DFT results

formula  case  theory  remark  interfacial Hf–Zr contact density (Hf in the film, Zr in the electrode) [per nm²]  smallest interatomic separation between film-side Hf and electrode-side Zr [angstrom]  mean separation of film Hf and electrode Zr atoms in contact across the interface [angstrom]
FE Hf0.5Zr0.5O2 (orthorhombic, Pca21, (001) orientation) contacted on both sides by ZrN(001) electrodes shorted together  8 cation planes thick, ordered alloy, rock-salt ZrN strained to fit the film, abrupt single-domain model, polarization counted from cubic fluorite, at the interface that the polarization points toward  r²SCAN+rVV10  not checked against measurements  15.1  3.22  3.51